{"formula": "Cs2TcBr6", "sg": "Fm-3m", "xc": "r²SCAN", "formation energy [eV per atom]": -1.31}
{"formula": "Sn4Ge4S3Se5", "sg": "Pm", "case": "N-on-S substitution (site 2 of 3), 1 out of 6", "xc": "LDA", "remark": "doubtful: it includes the strain energy of another functional's geometry", "substitution energy [eV]": 1.87}
{"formula": "LaSc2Al3", "sg": "P4/mmm", "case": "(110) surface, 4.9 Å film", "xc": "mBEEF", "remark": "doubtful: it includes the strain energy of another functional's geometry", "surface energy [J/m²]": 1.02}
{"formula": "GeSiCSn", "sg": "Pmm2", "case": "(010) surface plane, film 13.2 angstroms in thickness", "xc": "HSE06", "work function [eV]": 4.16}